Relaxed structures from a DFT study of interstitial Na at the threading edge (a-type) dislocation in SiC (P63mc)

They can include metastable forms and reference structures, such as a clean host or a free molecule. Learned potentials proposed many of the starting structures, and made any amorphous part.

The defect in the dipole's cell (C240NaSi240, charge +1), relaxed in r2SCAN:
481
Lattice="13.9724 -16.1839 0.0157 16.7774 16.1839 -0.0009 0 0 10.0766" pbc="T T T"
Si 3.011 -3.269 0.006
Si 8.903 -3.334 0.009
Si 11.849 -3.201 0.008
Si 9.941 -0.525 0.008
Si 12.949 -0.445 0.009
Si 16.003 -0.381 0.018
Si 4.048 2.112 0.008
Si 7.641 2.098 0.022
Si 10.837 2.242 0.005
Si 13.916 2.316 0.006
Si 16.911 2.397 0.006
Si 19.806 2.589 0.018
Si 15.173 5.056 0.005
Si 18.175 5.133 0.01
Si 21.183 5.199 0.018
Si 16.614 7.737 0.004
Si 19.65 7.729 0.008
Si 22.727 7.684 0.006
Si 21.202 10.246 0.004
Si 18.173 10.347 0.002
Si 4.809 -0.771 0.076
Si 7.114 -0.804 0.112
Si 19.15 -0.251 0.1
C 5.96 -3.472 1.85
C 14.846 -13.963 1.896
C 10.427 -11.253 1.887
C 13.496 -11.274 1.895
C 16.628 -11.308 1.905
C 8.997 -8.599 1.884
C 12.038 -8.607 1.891
C 15.117 -8.586 1.898
C 18.234 -8.562 1.902
C 21.332 -8.543 1.904
C 7.484 -6.013 1.877
C 10.504 -5.967 1.887
C 13.531 -5.905 1.894
C 16.62 -5.841 1.896
C 22.906 -5.771 1.892
C 19.765 -5.725 1.902
C 8.91 -3.371 1.884
C 3.026 -3.263 1.887
C 11.852 -3.227 1.897
C 14.885 -3.164 1.9
C 24.627 -3.085 1.897
C 18.02 -3.048 1.905
C 21.401 -2.966 1.864
C 7.304 -0.764 1.935
C 4.682 -0.677 1.926
C 1.842 -0.491 1.873
C 10.031 -0.548 1.887
C 12.961 -0.455 1.893
C 15.964 -0.388 1.903
C 26.551 -0.412 1.887
C 29.601 -0.442 1.892
C 23.482 -0.31 1.872
C 18.94 -0.118 1.914
C 4.103 2.102 1.895
C 7.495 2.056 1.903
C 10.763 2.211 1.895
C 13.865 2.301 1.889
C 25.492 2.303 1.876
C 28.517 2.252 1.887
C 16.834 2.41 1.878
C 22.58 2.472 1.872
C 19.705 2.602 1.875
C 5.816 4.817 1.891
C 8.971 4.884 1.9
C 12.095 4.972 1.893
C 15.147 5.043 1.888
C 24.19 5.021 1.88
C 18.143 5.121 1.885
C 21.176 5.133 1.891
C 22.723 7.645 1.881
C 10.47 7.665 1.888
C 13.56 7.698 1.888
C 16.607 7.723 1.886
C 19.65 7.693 1.884
C 21.202 10.215 1.876
C 18.179 10.332 1.884
C 12.059 10.382 1.883
C 15.139 10.379 1.884
C 16.823 13.033 1.885
C 13.772 13.062 1.883
Si 13.216 -14.858 2.523
Si 11.922 -12.16 2.522
Si 15.019 -12.182 2.521
Si 10.5 -9.493 2.524
Si 13.566 -9.494 2.524
Si 16.67 -9.491 2.523
Si 19.787 -9.51 2.522
Si 9 -6.862 2.524
Si 5.948 -6.821 2.524
Si 12.03 -6.84 2.524
Si 15.095 -6.786 2.523
Si 18.215 -6.712 2.521
Si 21.33 -6.686 2.522
Si 7.455 -4.297 2.516
Si 4.452 -4.249 2.516
Si 10.421 -4.218 2.522
Si 13.409 -4.122 2.524
Si 16.508 -4.034 2.524
Si 22.992 -3.959 2.528
Si 26.154 -4.016 2.527
Si 19.727 -3.85 2.524
Si 5.981 -1.771 2.511
Si 8.729 -1.628 2.521
Si 3.196 -1.501 2.533
Si 11.563 -1.442 2.521
Si 14.543 -1.376 2.513
Si 24.95 -1.311 2.522
Si 28.022 -1.346 2.524
Si 17.655 -1.248 2.504
Si 5.701 0.984 2.472
Si 9.269 1.169 2.505
Si 2.372 1.258 2.503
Si 12.422 1.32 2.515
Si 15.453 1.397 2.513
Si 23.939 1.448 2.523
Si 26.933 1.358 2.52
Si 18.371 1.541 2.494
Si 4.206 3.917 2.499
Si 7.414 3.894 2.5
Si 10.584 4.016 2.511
Si 13.671 4.093 2.518
Si 25.651 4.072 2.52
Si 16.685 4.174 2.518
Si 22.655 4.227 2.538
Si 19.663 4.31 2.543
Si 8.927 6.719 2.513
Si 12.034 6.774 2.517
Si 15.096 6.816 2.521
Si 24.232 6.761 2.525
Si 18.123 6.855 2.526
Si 21.181 6.851 2.53
Si 19.667 9.418 2.524
Si 10.488 9.48 2.511
Si 13.591 9.483 2.516
Si 16.641 9.477 2.521
Si 15.265 12.148 2.516
Si 18.273 12.081 2.521
Si 17.073 14.807 2.513
Si 21.98 -1.293 2.582
Si 21.095 1.797 2.662
C 5.958 -1.862 4.327
C 22.213 -1.442 4.287
C 13.266 -14.863 4.422
C 11.944 -12.168 4.417
C 15.037 -12.185 4.421
C 10.507 -9.502 4.414
C 13.575 -9.5 4.419
C 16.677 -9.493 4.425
C 19.79 -9.524 4.431
C 9.003 -6.874 4.406
C 12.029 -6.852 4.415
C 5.944 -6.833 4.404
C 15.092 -6.793 4.423
C 18.218 -6.717 4.428
C 21.33 -6.701 4.43
C 4.446 -4.279 4.388
C 7.455 -4.329 4.392
C 10.418 -4.243 4.405
C 13.389 -4.137 4.419
C 16.493 -4.047 4.429
C 23.023 -4.033 4.437
C 26.182 -4.029 4.426
C 19.746 -3.836 4.428
C 8.752 -1.706 4.401
C 3.24 -1.525 4.407
C 11.515 -1.471 4.414
C 14.472 -1.408 4.411
C 28.093 -1.361 4.417
C 17.549 -1.324 4.395
C 25.065 -1.324 4.409
C 5.653 1.061 4.416
C 9.246 1.172 4.423
C 2.411 1.261 4.414
C 12.368 1.309 4.422
C 26.985 1.349 4.414
C 15.386 1.393 4.421
C 23.988 1.42 4.403
C 18.273 1.602 4.411
C 21.12 1.673 4.41
C 4.211 3.925 4.409
C 7.405 3.865 4.414
C 10.571 4.004 4.416
C 13.652 4.079 4.418
C 25.666 4.06 4.413
C 16.661 4.177 4.416
C 22.673 4.212 4.413
C 19.648 4.28 4.419
C 8.921 6.703 4.416
C 12.033 6.758 4.416
C 15.092 6.808 4.414
C 18.119 6.844 4.409
C 21.176 6.836 4.406
C 24.237 6.758 4.409
C 19.665 9.404 4.401
C 10.501 9.453 4.415
C 13.601 9.472 4.412
C 16.649 9.468 4.408
C 15.294 12.136 4.407
C 18.292 12.069 4.4
C 17.13 14.79 4.408
Si 14.88 -13.969 5.044
Si 10.444 -11.261 5.043
Si 13.512 -11.281 5.041
Si 16.634 -11.314 5.038
Si 9.001 -8.603 5.044
Si 12.042 -8.616 5.043
Si 15.118 -8.596 5.042
Si 18.235 -8.577 5.041
Si 21.33 -8.562 5.043
Si 7.48 -6.031 5.043
Si 10.498 -5.983 5.044
Si 13.519 -5.919 5.043
Si 16.61 -5.858 5.043
Si 22.928 -5.82 5.046
Si 19.766 -5.749 5.036
Si 5.955 -3.52 5.046
Si 8.897 -3.426 5.049
Si 3.052 -3.279 5.035
Si 11.819 -3.245 5.043
Si 14.847 -3.183 5.044
Si 17.999 -3.08 5.048
Si 24.674 -3.099 5.035
Si 21.5 -3.028 5.018
Si 4.794 -0.697 5.001
Si 29.675 -0.452 5.049
Si 23.618 -0.359 4.99
Si 26.647 -0.423 5.038
Si 7.482 2.012 5.038
Si 4.104 2.113 5.021
Si 10.731 2.207 5.04
Si 28.559 2.243 5.043
Si 13.81 2.296 5.048
Si 25.532 2.292 5.041
Si 22.604 2.459 5.037
Si 5.814 4.802 5.029
Si 8.96 4.86 5.027
Si 12.081 4.961 5.036
Si 15.127 5.043 5.044
Si 24.205 5.024 5.046
Si 21.177 5.116 5.042
Si 10.474 7.644 5.032
Si 22.72 7.636 5.044
Si 13.561 7.691 5.037
Si 16.609 7.719 5.042
Si 19.65 7.687 5.043
Si 21.2 10.202 5.042
Si 18.19 10.325 5.037
Si 12.077 10.369 5.032
Si 15.156 10.371 5.036
Si 16.859 13.024 5.034
Si 13.816 13.055 5.029
Si 7.271 -1.029 5.1
Si 9.95 -0.564 5.064
Si 1.922 -0.501 5.055
Si 12.868 -0.466 5.051
Si 15.791 -0.363 5.061
Si 16.759 2.443 5.064
Si 19.718 2.552 5.06
Si 18.138 5.117 5.053
Si 18.414 -0.011 5.175
Na 20.967 -0.37 5.625
C 14.866 -13.965 6.938
C 13.504 -11.269 6.931
C 16.626 -11.306 6.934
C 10.438 -11.246 6.929
C 9.005 -8.579 6.924
C 12.04 -8.597 6.929
C 15.116 -8.585 6.935
C 18.233 -8.575 6.94
C 21.331 -8.552 6.942
C 7.485 -5.999 6.917
C 10.496 -5.948 6.925
C 13.522 -5.897 6.933
C 16.614 -5.847 6.94
C 19.752 -5.74 6.936
C 22.885 -5.748 6.945
C 5.954 -3.498 6.907
C 8.871 -3.352 6.914
C 3.043 -3.278 6.904
C 11.814 -3.219 6.926
C 14.858 -3.161 6.933
C 17.997 -3.067 6.942
C 24.607 -3.065 6.933
C 21.323 -2.861 6.928
C 5.133 -0.783 6.875
C 6.77 -0.808 6.889
C 9.798 -0.55 6.941
C 2.04 -0.506 6.937
C 12.855 -0.463 6.935
C 15.884 -0.397 6.936
C 26.606 -0.417 6.928
C 29.684 -0.448 6.937
C 18.913 -0.272 6.914
C 23.53 -0.327 6.889
C 4.105 2.116 6.925
C 7.576 2.089 6.936
C 10.782 2.23 6.936
C 28.543 2.25 6.931
C 13.858 2.302 6.938
C 25.516 2.307 6.926
C 16.842 2.39 6.945
C 19.724 2.601 6.926
C 22.622 2.555 6.906
C 5.826 4.797 6.93
C 8.988 4.899 6.923
C 12.101 4.986 6.929
C 15.152 5.044 6.931
C 18.147 5.132 6.928
C 24.206 5.058 6.924
C 21.178 5.181 6.91
C 10.468 7.678 6.927
C 13.563 7.708 6.927
C 16.609 7.733 6.924
C 19.645 7.715 6.918
C 22.724 7.672 6.919
C 21.197 10.225 6.914
C 18.183 10.341 6.917
C 12.056 10.395 6.925
C 15.147 10.388 6.923
C 16.851 13.035 6.917
C 13.785 13.068 6.918
Si 4.581 -2.491 7.546
Si 16.521 -13.109 7.567
Si 13.358 -13.047 7.564
Si 11.99 -10.368 7.563
Si 15.081 -10.389 7.563
Si 18.226 -10.432 7.564
Si 8.965 -10.312 7.566
Si 7.49 -7.711 7.565
Si 10.522 -7.703 7.564
Si 13.567 -7.69 7.563
Si 16.661 -7.672 7.563
Si 19.776 -7.616 7.562
Si 5.958 -5.181 7.564
Si 8.963 -5.097 7.568
Si 11.966 -5.005 7.563
Si 15.022 -4.966 7.563
Si 18.133 -4.893 7.562
Si 24.492 -4.869 7.559
Si 21.316 -4.788 7.556
Si 7.342 -2.547 7.57
Si 10.243 -2.331 7.565
Si 13.248 -2.255 7.563
Si 16.318 -2.197 7.567
Si 26.265 -2.19 7.558
Si 19.487 -2.083 7.576
Si 23.093 -2.082 7.557
Si 3.758 0.342 7.565
Si 8.082 0.338 7.587
Si 0.566 0.449 7.557
Si 11.216 0.455 7.572
Si 14.259 0.529 7.579
Si 25.165 0.544 7.552
Si 28.217 0.484 7.565
Si 17.23 0.642 7.612
Si 22.335 0.877 7.584
Si 20.065 0.955 7.643
Si 5.833 2.927 7.568
Si 9.113 3.092 7.558
Si 12.259 3.198 7.565
Si 27.075 3.175 7.563
Si 15.292 3.277 7.577
Si 24.129 3.33 7.563
Si 18.234 3.414 7.58
Si 21.191 3.497 7.564
Si 7.383 5.771 7.551
Si 10.512 5.859 7.555
Si 13.602 5.925 7.561
Si 16.63 5.988 7.567
Si 19.654 6.005 7.568
Si 22.715 5.963 7.567
Si 21.189 8.515 7.563
Si 8.903 8.586 7.553
Si 12.017 8.597 7.554
Si 15.093 8.62 7.558
Si 18.14 8.601 7.56
Si 19.729 11.163 7.557
Si 13.636 11.289 7.551
Si 16.705 11.268 7.555
Si 18.427 13.905 7.554
Si 15.387 13.963 7.55
C 8.951 -10.309 9.448
C 7.492 -7.697 9.444
C 5.962 -5.151 9.435
C 8.981 -5.079 9.449
C 4.524 -2.476 9.429
C 7.402 -2.505 9.434
C 3.569 0.371 9.434
C 8.284 0.377 9.442
C 25.035 0.551 9.445
C 27.035 3.185 9.448
C 24.091 3.324 9.438
C 18.284 3.399 9.444
C 21.194 3.531 9.432
C 19.659 6.015 9.447
C 22.716 5.975 9.444
C 21.193 8.525 9.444
C 18.136 8.605 9.448
C 19.715 11.168 9.446
C 13.617 11.296 9.447
C 16.687 11.276 9.449
C 18.376 13.917 9.445
C 15.336 13.971 9.445
C 14.438 -15.722 9.456
C 16.491 -13.098 9.47
C 13.32 -13.037 9.459
C 11.975 -10.36 9.455
C 15.071 -10.379 9.464
C 18.226 -10.429 9.47
C 10.523 -7.695 9.452
C 13.568 -7.678 9.459
C 16.665 -7.661 9.465
C 19.775 -7.6 9.468
C 22.876 -7.589 9.469
C 11.984 -4.987 9.457
C 15.042 -4.947 9.461
C 18.149 -4.87 9.465
C 24.478 -4.86 9.46
C 21.316 -4.779 9.457
C 10.297 -2.305 9.453
C 13.307 -2.236 9.46
C 16.381 -2.174 9.466
C 26.213 -2.184 9.459
C 19.573 -2.051 9.486
C 23.032 -2.084 9.459
C 11.337 0.477 9.452
C 14.377 0.538 9.462
C 28.131 0.491 9.455
C 17.428 0.623 9.464
C 20.402 0.9 9.484
C 22.037 0.858 9.455
C 5.839 2.888 9.465
C 9.15 3.109 9.465
C 12.307 3.211 9.46
C 15.347 3.284 9.455
C 7.385 5.776 9.458
C 10.525 5.871 9.458
C 13.618 5.933 9.454
C 16.646 5.986 9.451
C 12.016 8.605 9.452
C 15.092 8.624 9.45
Si 14.816 -13.959 10.083
Si 13.483 -11.263 10.082
Si 16.61 -11.301 10.084
Si 10.419 -11.237 10.08
Si 8.997 -8.572 10.082
Si 12.034 -8.59 10.081
Si 15.111 -8.578 10.081
Si 18.232 -8.571 10.081
Si 21.331 -8.545 10.083
Si 7.485 -5.976 10.082
Si 10.503 -5.94 10.082
Si 13.531 -5.886 10.081
Si 16.622 -5.837 10.079
Si 19.755 -5.744 10.078
Si 22.888 -5.746 10.071
Si 5.955 -3.434 10.065
Si 14.893 -3.146 10.083
Si 24.585 -3.057 10.075
Si 18.033 -3.049 10.084
Si 21.33 -2.923 10.052
Si 1.909 -0.494 10.067
Si 26.511 -0.404 10.075
Si 29.602 -0.438 10.083
Si 23.364 -0.293 10.08
Si 25.467 2.316 10.073
Si 28.493 2.258 10.079
Si 22.563 2.54 10.081
Si 5.826 4.796 10.068
Si 9.003 4.912 10.077
Si 12.121 4.998 10.078
Si 24.186 5.055 10.08
Si 10.475 7.685 10.07
Si 13.567 7.717 10.075
Si 12.049 10.404 10.067
Si 15.136 10.396 10.074
Si 16.815 13.047 10.075
Si 13.753 13.079 10.069

The defect in the dipole's cell (C240NaSi240, charge -3), relaxed in r2SCAN:
481
Lattice="13.9724 -16.1839 0.0157 16.7774 16.1839 -0.0009 0 0 10.0766" pbc="T T T"
Si 8.912 -3.336 0.01
Si 11.865 -3.191 0.017
Si 14.914 -3.127 0.028
Si 9.938 -0.52 0.019
Si 12.941 -0.428 0.05
Si 4.056 2.11 0.004
Si 7.639 2.101 0.025
Si 10.828 2.254 0.019
Si 13.9 2.338 0.034
Si 16.902 2.394 0.011
Si 8.998 4.922 0.003
Si 12.111 5.013 0.008
Si 15.172 5.053 0.004
Si 4.813 -0.78 0.074
Si 7.114 -0.809 0.113
Si 16 -0.359 0.067
Si 19.128 -0.25 0.084
C 5.965 -3.483 1.848
C 23.622 -0.306 1.831
C 19.752 2.501 1.837
C 22.606 2.452 1.833
C 14.861 -13.966 1.888
C 13.507 -11.274 1.886
C 16.636 -11.311 1.899
C 10.442 -11.249 1.873
C 9.003 -8.602 1.874
C 12.048 -8.603 1.886
C 15.124 -8.589 1.894
C 18.243 -8.566 1.898
C 21.338 -8.54 1.901
C 7.489 -6.022 1.873
C 10.511 -5.966 1.886
C 13.541 -5.899 1.898
C 16.629 -5.851 1.896
C 19.783 -5.73 1.895
C 22.907 -5.737 1.892
C 8.913 -3.372 1.887
C 3.035 -3.274 1.882
C 11.857 -3.22 1.906
C 14.895 -3.152 1.924
C 18.038 -3.1 1.869
C 24.649 -3.076 1.89
C 21.412 -2.876 1.868
C 7.296 -0.77 1.937
C 4.684 -0.689 1.923
C 1.855 -0.497 1.866
C 10.021 -0.543 1.898
C 12.943 -0.443 1.931
C 15.934 -0.368 1.95
C 26.606 -0.41 1.874
C 29.629 -0.444 1.882
C 18.847 -0.142 1.854
C 4.112 2.095 1.89
C 7.494 2.055 1.908
C 10.751 2.226 1.909
C 13.841 2.331 1.91
C 25.531 2.314 1.853
C 28.54 2.254 1.874
C 16.816 2.422 1.878
C 5.819 4.816 1.888
C 8.967 4.892 1.902
C 12.084 4.993 1.899
C 24.196 5.012 1.861
C 15.143 5.052 1.889
C 18.164 5.086 1.87
C 21.182 5.099 1.866
C 22.725 7.628 1.869
C 10.467 7.684 1.888
C 13.562 7.706 1.886
C 16.619 7.71 1.879
C 19.659 7.675 1.871
C 21.208 10.203 1.869
C 18.189 10.32 1.877
C 12.068 10.389 1.878
C 15.151 10.373 1.879
C 16.837 13.026 1.879
C 13.789 13.061 1.876
Si 13.228 -14.86 2.512
Si 11.93 -12.162 2.51
Si 15.027 -12.182 2.513
Si 10.509 -9.494 2.513
Si 13.575 -9.493 2.517
Si 16.681 -9.488 2.519
Si 19.796 -9.504 2.52
Si 9.009 -6.87 2.518
Si 5.953 -6.842 2.515
Si 12.044 -6.834 2.522
Si 15.11 -6.782 2.523
Si 18.234 -6.703 2.52
Si 21.342 -6.67 2.519
Si 4.459 -4.265 2.511
Si 7.463 -4.307 2.514
Si 10.434 -4.214 2.526
Si 13.431 -4.105 2.537
Si 16.537 -4.031 2.533
Si 26.153 -4.005 2.521
Si 22.97 -3.877 2.527
Si 19.758 -3.823 2.528
Si 5.981 -1.782 2.511
Si 8.728 -1.627 2.526
Si 3.202 -1.512 2.528
Si 11.563 -1.432 2.542
Si 17.698 -1.311 2.511
Si 24.989 -1.297 2.51
Si 28.046 -1.345 2.515
Si 21.969 -0.991 2.536
Si 5.717 0.973 2.469
Si 9.274 1.18 2.515
Si 2.382 1.253 2.496
Si 12.417 1.337 2.54
Si 15.438 1.415 2.541
Si 23.97 1.45 2.485
Si 26.95 1.357 2.505
Si 18.363 1.499 2.465
Si 21.16 1.469 2.542
Si 4.214 3.915 2.495
Si 7.416 3.898 2.502
Si 10.581 4.03 2.52
Si 13.662 4.112 2.532
Si 25.658 4.069 2.5
Si 16.689 4.165 2.514
Si 19.689 4.205 2.51
Si 22.655 4.165 2.506
Si 8.929 6.731 2.513
Si 24.236 6.739 2.509
Si 12.029 6.793 2.519
Si 15.099 6.815 2.518
Si 18.138 6.816 2.513
Si 21.184 6.806 2.513
Si 19.675 9.394 2.514
Si 10.481 9.51 2.508
Si 13.592 9.488 2.512
Si 16.65 9.461 2.514
Si 15.272 12.143 2.509
Si 18.281 12.068 2.514
Si 17.086 14.802 2.506
Si 14.56 -1.348 2.573
C 5.968 -1.867 4.328
C 17.926 -1.531 4.284
C 22.159 -1.359 4.312
Na 20.116 -0.44 4.267
C 21.129 1.669 4.35
C 13.275 -14.866 4.413
C 11.952 -12.169 4.406
C 15.043 -12.188 4.414
C 10.518 -9.5 4.405
C 13.581 -9.503 4.413
C 16.683 -9.498 4.421
C 19.798 -9.529 4.429
C 9.015 -6.875 4.402
C 5.952 -6.845 4.396
C 12.045 -6.843 4.414
C 15.1 -6.8 4.423
C 18.237 -6.732 4.427
C 21.357 -6.723 4.426
C 4.456 -4.288 4.384
C 7.467 -4.334 4.391
C 10.436 -4.237 4.41
C 13.422 -4.11 4.431
C 16.527 -4.075 4.433
C 23.034 -4.008 4.431
C 26.19 -4.016 4.42
C 19.815 -3.919 4.432
C 8.761 -1.705 4.405
C 3.247 -1.533 4.402
C 11.525 -1.458 4.435
C 28.104 -1.358 4.41
C 25.059 -1.298 4.403
C 5.65 1.052 4.413
C 9.234 1.179 4.433
C 2.416 1.256 4.408
C 12.334 1.335 4.445
C 23.997 1.423 4.375
C 26.997 1.351 4.4
C 15.275 1.529 4.443
C 18.244 1.57 4.365
C 4.215 3.921 4.405
C 7.405 3.867 4.416
C 10.561 4.019 4.424
C 13.616 4.135 4.431
C 25.677 4.062 4.394
C 16.65 4.2 4.408
C 19.642 4.249 4.387
C 22.681 4.203 4.383
C 8.929 6.705 4.416
C 12.025 6.786 4.418
C 15.09 6.823 4.411
C 18.125 6.837 4.397
C 21.18 6.815 4.391
C 24.247 6.752 4.395
C 19.674 9.393 4.393
C 10.508 9.471 4.412
C 13.606 9.484 4.409
C 16.657 9.465 4.401
C 15.303 12.136 4.401
C 18.302 12.062 4.394
C 17.139 14.786 4.402
C 14.523 -1.349 4.473
Si 14.883 -13.973 5.036
Si 10.444 -11.265 5.028
Si 13.514 -11.284 5.032
Si 16.639 -11.314 5.032
Si 9.005 -8.611 5.034
Si 12.05 -8.612 5.036
Si 15.124 -8.594 5.038
Si 18.246 -8.572 5.037
Si 21.343 -8.556 5.04
Si 7.488 -6.042 5.037
Si 10.511 -5.98 5.042
Si 13.541 -5.9 5.044
Si 16.629 -5.861 5.041
Si 19.807 -5.756 5.028
Si 22.934 -5.79 5.037
Si 5.965 -3.527 5.044
Si 3.06 -3.289 5.029
Si 18.098 -3.136 5.029
Si 24.666 -3.069 5.02
Si 21.535 -2.945 5.016
Si 4.8 -0.703 4.997
Si 1.928 -0.507 5.049
Si 29.677 -0.456 5.04
Si 23.541 -0.36 4.987
Si 26.635 -0.423 5.024
Si 7.49 2.015 5.042
Si 4.108 2.109 5.016
Si 28.558 2.239 5.029
Si 25.52 2.283 5.016
Si 16.762 2.445 5.038
Si 22.574 2.429 4.988
Si 19.714 2.479 4.996
Si 5.819 4.806 5.027
Si 8.962 4.871 5.03
Si 12.067 4.995 5.044
Si 24.198 5.005 5.022
Si 15.126 5.053 5.043
Si 18.148 5.093 5.03
Si 21.17 5.072 5.01
Si 22.721 7.613 5.029
Si 10.474 7.668 5.03
Si 13.563 7.704 5.035
Si 16.618 7.709 5.033
Si 19.657 7.665 5.029
Si 21.208 10.187 5.034
Si 18.199 10.313 5.029
Si 12.08 10.387 5.026
Si 15.163 10.371 5.029
Si 16.866 13.018 5.027
Si 13.818 13.059 5.02
Si 8.911 -3.427 5.051
Si 11.846 -3.233 5.054
Si 14.912 -3.143 5.058
Si 7.28 -1.025 5.102
Si 9.96 -0.559 5.076
Si 12.882 -0.441 5.084
Si 10.722 2.22 5.055
Si 13.758 2.364 5.072
Si 15.68 -0.137 5.243
Si 17.936 -0.049 5.236
C 14.873 -13.968 6.93
C 13.509 -11.272 6.923
C 16.63 -11.309 6.928
C 10.445 -11.248 6.914
C 9.01 -8.587 6.915
C 12.047 -8.597 6.924
C 15.121 -8.59 6.931
C 18.24 -8.581 6.937
C 21.337 -8.551 6.941
C 7.492 -6.008 6.913
C 10.505 -5.948 6.925
C 13.532 -5.896 6.936
C 16.622 -5.862 6.94
C 19.77 -5.756 6.933
C 22.894 -5.74 6.939
C 5.962 -3.506 6.905
C 8.879 -3.354 6.917
C 3.051 -3.287 6.899
C 11.826 -3.213 6.938
C 14.866 -3.17 6.947
C 18.007 -3.101 6.937
C 24.621 -3.061 6.923
C 21.343 -2.87 6.925
C 5.135 -0.791 6.872
C 6.769 -0.813 6.891
C 2.048 -0.512 6.931
C 29.698 -0.45 6.929
C 26.624 -0.415 6.916
C 18.753 -0.299 6.921
C 23.57 -0.334 6.884
C 4.109 2.111 6.92
C 7.569 2.091 6.94
C 28.551 2.248 6.919
C 25.523 2.303 6.903
C 16.807 2.382 6.933
C 22.613 2.52 6.868
C 19.709 2.561 6.875
C 5.827 4.796 6.928
C 8.981 4.907 6.927
C 12.084 5.006 6.937
C 24.206 5.041 6.903
C 15.142 5.051 6.93
C 18.148 5.111 6.911
C 21.175 5.149 6.885
C 10.467 7.691 6.927
C 13.564 7.715 6.925
C 16.615 7.725 6.917
C 19.651 7.697 6.906
C 22.727 7.654 6.906
C 21.205 10.213 6.907
C 18.192 10.331 6.91
C 12.065 10.402 6.921
C 15.156 10.386 6.917
C 16.861 13.031 6.911
C 13.797 13.069 6.911
C 9.779 -0.545 6.952
C 12.802 -0.446 6.969
C 10.757 2.245 6.952
C 13.81 2.324 6.968
C 15.722 -0.403 7.111
Si 21.322 -4.757 7.548
Si 4.587 -2.5 7.542
Si 26.265 -2.186 7.548
Si 23.087 -2.073 7.54
Si 19.465 -2.047 7.542
Si 0.571 0.444 7.549
Si 25.162 0.537 7.532
Si 22.284 0.809 7.488
Si 20.036 0.856 7.496
Si 27.071 3.168 7.544
Si 24.109 3.298 7.534
Si 21.173 3.44 7.527
Si 22.707 5.93 7.545
Si 19.657 5.971 7.548
Si 13.642 11.291 7.544
Si 16.713 11.26 7.548
Si 18.434 13.898 7.548
Si 15.392 13.961 7.542
Si 13.36 -13.05 7.554
Si 16.525 -13.11 7.56
Si 11.992 -10.37 7.553
Si 15.085 -10.389 7.556
Si 18.23 -10.427 7.559
Si 8.959 -10.328 7.55
Si 7.49 -7.728 7.555
Si 10.526 -7.708 7.558
Si 13.575 -7.686 7.559
Si 16.669 -7.67 7.56
Si 19.785 -7.605 7.558
Si 22.877 -7.577 7.565
Si 5.965 -5.192 7.559
Si 8.971 -5.102 7.565
Si 11.981 -4.999 7.565
Si 15.041 -4.959 7.565
Si 18.151 -4.894 7.555
Si 24.496 -4.854 7.552
Si 7.351 -2.55 7.569
Si 10.255 -2.326 7.57
Si 13.269 -2.233 7.577
Si 16.311 -2.178 7.585
Si 3.763 0.337 7.56
Si 8.079 0.337 7.589
Si 11.2 0.465 7.586
Si 28.219 0.479 7.553
Si 17.18 0.613 7.643
Si 5.837 2.929 7.565
Si 9.108 3.101 7.565
Si 12.243 3.216 7.583
Si 15.279 3.272 7.577
Si 18.23 3.368 7.552
Si 7.384 5.782 7.551
Si 10.507 5.877 7.559
Si 13.6 5.93 7.561
Si 16.637 5.968 7.557
Si 21.193 8.494 7.551
Si 12.02 8.607 7.551
Si 15.101 8.614 7.553
Si 18.148 8.582 7.551
Si 19.737 11.15 7.55
Si 14.203 0.533 7.654
C 13.332 -13.037 9.448
C 11.984 -10.359 9.446
C 8.954 -10.317 9.433
C 7.494 -7.707 9.435
C 10.528 -7.697 9.447
C 5.968 -5.159 9.431
C 8.986 -5.083 9.449
C 4.531 -2.485 9.425
C 7.407 -2.51 9.435
C 23.048 -2.083 9.446
C 3.578 0.366 9.429
C 8.272 0.379 9.446
C 0.481 0.459 9.432
C 28.152 0.492 9.443
C 25.065 0.557 9.421
C 22.027 0.827 9.393
C 20.384 0.863 9.39
C 27.049 3.186 9.43
C 24.094 3.312 9.407
C 18.279 3.384 9.422
C 21.189 3.502 9.396
C 16.65 5.978 9.443
C 19.663 5.999 9.428
C 22.716 5.958 9.424
C 21.199 8.513 9.433
C 12.017 8.613 9.449
C 15.099 8.621 9.446
C 18.145 8.595 9.439
C 19.723 11.159 9.44
C 13.627 11.297 9.442
C 16.698 11.271 9.442
C 18.387 13.911 9.439
C 15.35 13.969 9.438
C 16.499 -13.101 9.463
C 15.077 -10.382 9.458
C 18.229 -10.432 9.466
C 13.576 -7.675 9.457
C 16.671 -7.667 9.462
C 19.78 -7.605 9.464
C 22.875 -7.576 9.468
C 11.992 -4.983 9.462
C 15.053 -4.943 9.469
C 18.158 -4.89 9.453
C 24.486 -4.852 9.455
C 21.32 -4.768 9.455
C 10.301 -2.302 9.46
C 13.314 -2.221 9.478
C 16.393 -2.171 9.488
C 26.228 -2.181 9.45
C 19.57 -2.056 9.464
C 11.315 0.492 9.468
C 14.331 0.577 9.523
C 17.385 0.65 9.481
C 5.837 2.887 9.464
C 9.136 3.117 9.472
C 12.282 3.233 9.476
C 15.328 3.294 9.458
C 7.382 5.78 9.457
C 10.514 5.886 9.462
C 13.612 5.941 9.455
Si 14.825 -13.961 10.075
Si 13.49 -11.264 10.073
Si 16.617 -11.301 10.078
Si 10.424 -11.242 10.066
Si 9.001 -8.583 10.072
Si 12.044 -8.588 10.075
Si 15.121 -8.577 10.077
Si 18.241 -8.567 10.077
Si 21.334 -8.534 10.081
Si 7.491 -5.989 10.077
Si 10.514 -5.941 10.08
Si 13.547 -5.877 10.084
Si 16.639 -5.833 10.079
Si 19.766 -5.734 10.075
Si 22.883 -5.719 10.073
Si 5.962 -3.444 10.062
Si 3.018 -3.28 10.077
Si 18.052 -3.057 10.073
Si 24.583 -3.041 10.073
Si 21.321 -2.884 10.063
Si 1.918 -0.499 10.06
Si 26.521 -0.399 10.068
Si 29.612 -0.439 10.074
Si 23.38 -0.288 10.061
Si 25.47 2.313 10.052
Si 28.5 2.256 10.066
Si 19.804 2.53 10.06
Si 22.557 2.502 10.053
Si 5.828 4.801 10.066
Si 24.184 5.031 10.063
Si 18.183 5.101 10.072
Si 21.182 5.156 10.074
Si 10.469 7.702 10.07
Si 13.566 7.721 10.073
Si 16.621 7.722 10.073
Si 19.656 7.703 10.072
Si 22.728 7.659 10.07
Si 21.208 10.23 10.072
Si 18.18 10.332 10.071
Si 12.048 10.414 10.063
Si 15.141 10.391 10.068
Si 16.822 13.041 10.069
Si 13.756 13.081 10.063
